DFT results

Formula  Space group  System  Method  Remark  Result
a-InGaZnO (In:Ga:Zn = 1:2:1)  -  O atom (bonded to 1 In, 1 Ga and 2 Zn at 1.92 to 2.41 Å), melt-quench model no. 4, without defects  HSE06 on r²SCAN geometries  such values missed their lab check; a learned potential made the glass  quadrupole coupling C_Q of ¹⁷O 1.98 MHz
monoclinic Ga2O3 (β phase, C2/m) with a substitutional In density of 6.3×10²⁰/cm³ (1.67% of the Ga lattice sites)  -  r2SCAN cell dimensions of the dopant-free crystal, periodic neutral dopants on 6-coordinate sites with O ligands, spin-orbit effects excluded  LAK on r²SCAN geometries  not checked against measurements  band velocity relative to the undoped band's (corrected for the array's band folding, conduction band, at the level that one electron per dopant would reach) 1; spectral weight kept by the unfolded band (conduction band, at the level that one electron per dopant would reach) 100 %; share of the band on In (conduction band, at the level that one electron per dopant would reach) 1.4 %; share of the band on the replaced atom before doping (conduction band, at the level that one electron per dopant would reach) 0.9 %
Re2C  P63/mmc  after r2SCAN structural relaxation  DFT-r2SCAN  -  ballistic conductance per area (across the (0001) plane) 0.903 ×10¹⁵ S/m²; ballistic conductance per area (across the (10-10) plane) 0.503 ×10¹⁵ S/m²; ballistic conductance per area (across the (11-20) plane) 0.500 ×10¹⁵ S/m²; ballistic conductance per area (across the (10-11) plane) 0.564 ×10¹⁵ S/m²
clean (110) surface of molybdenum  -  reaction Hf(NMe2)4 → C8H23HfN4* + H* (by C-H scission; Hf(NMe2)4 = tetrakis(dimethylamido)hafnium) at a full inhibitor layer of butanethiol (bound by BuSH → C4H9S* + ½ H2; 5.9 per nm²), less one molecule per cell,, 1.54 nm² supercell  rev-vdW-DF2//r²SCAN+rVV10  not checked against measurements; a product has no bond to the surface, and might desorb  reaction energy (from the separated reactants to the adsorbed products) 0.41 eV
gas-phase dissociative electron attachment e⁻ + AsHPh → AsH⁻ + Ph  -  -  CCSD(T)//ωB97X-D3(BJ)  not checked against measurements  thermochemical threshold energy at 0 K 2.02 eV
hafnon (hafnium silicate)  -  F_O-Va_O associate, charge -2, Cs symmetry, atom: the defect's F, with 2 Hf, 1 O and 1 Si as neighbours  HSE06 at r²SCAN's lattice  -  single-atom (Einstein) wavenumber (stiffest axis, with all other atoms held) 429 cm-1
clean TiN (100) facet  -  reaction [C2H3O2]* + Ru(dmbd)(CO)3 → [C2H3O2]Ru(dmbd)(CO)2* + CO (Ru(dmbd)(CO)3 = tricarbonyl(2,3-dimethylbutadiene)ruthenium) at a full inhibitor layer of acetic acid (bound by AcOH → C2H3O2* + ½ H2; 5.6 per nm²), 1.78 nm² supercell  r²SCAN+rVV10  not checked against measurements; from a constrained structure, not a true saddle; its electronic state is in doubt  activation barrier (from the adsorbed state) 4.24 eV
Y-doped polar orthorhombic HfO2 (Pca2₁) with Y on 6.25% of cation sites and charge-compensating vacancies on 1.56% of O sites  -  fully relaxed Hf30Y2O63 supercell, one special quasi-random structure  DFT-HSE06  -  mean static permittivity (at fixed strain) 20.9; static permittivity along the long axis a (at fixed strain) 18.4; static permittivity along b (at fixed strain) 22.1; static permittivity along the polar axis c (at fixed strain) 22.2
amorphous In-Ga-Zn oxide (In:Ga:Zn = 5:1:6)  -  Zn atom (bonded to 5 O at 1.93 to 2.41 Å), defect-free, quenched sample 4  r²SCAN with semicore states  such values missed their lab check; a learned potential made the glass  quadrupole coupling C_Q of ⁶⁷Zn -18.2 MHz
H atom loss from gas-phase GeH3I⁻ to give GeH2I⁻  -  -  ωB97M-V//ωB97X-D3(BJ)  not checked against measurements  dissociation energy at 0 K 1.55 eV
isolated Mo adatom on one Ir layer pseudomorphic with Ru(0001)  -  -  transition-state theory on PBEsol with r²SCAN+rVV10's prefactor  not checked against measurements; the added element's arrangement is assumed  rate per path of hopping in the easiest direction (25 °C) 160 s⁻¹; rate per path of hopping in the easiest direction (100 °C) 19000 s⁻¹; rate per path of hopping in the easiest direction (250 °C) 4.6e+06 s⁻¹; rate per path of hopping in the easiest direction (400 °C) 9.7e+07 s⁻¹
the gas-phase reaction Ti(OEt)4 + NH3 → Ti(NH2)(OEt)3 + EtOH  -  -  transition-state theory on ωB97M-V//PBE0-D3(BJ)  not checked against measurements; the saddle lies below the separated products; the barrier from the reactants' complex may be much higher  log10 of the rate per molecule in s⁻¹ under 100 Pa of the co-reactant (200 °C) -4.3; log10 of the rate per molecule in s⁻¹ under 100 Pa of the co-reactant (300 °C) -3.1; log10 of the rate per molecule in s⁻¹ under 100 Pa of the co-reactant (400 °C) -2.3